{"formula": "SrCu2O2", "sg": "I41/amd", "case": "Zn substituting for Cu, 1 in 12", "xc": "HSE06 hybrid DFT", "substitution energy [eV]": 1.20}
{"formula": "cubic AlLa3O", "sg": "Pm-3m, No. 221", "case": "neutral V_Al, 40-atom cell, μ_i = μ_i(pure element)", "xc": "HSE06 hybrid DFT", "remark": "doubtful: it includes the strain energy of another functional's geometry", "E_f [eV]": 3.03}
{"formula": "monoclinic Zr3Hf2ScN6", "sg": "C2/m, No. 12", "xc": "DFT (PBEsol)", "remark": "without LO-TO splitting", "ω_max(Γ) [1/cm]": 539}
{"formula": "tetragonal AgCs5Br4", "sg": "I4/mmm, No. 139", "case": "(110) surface, 3.6 Å slab", "xc": "r2SCAN meta-GGA", "electron affinity χ [eV]": 0.98}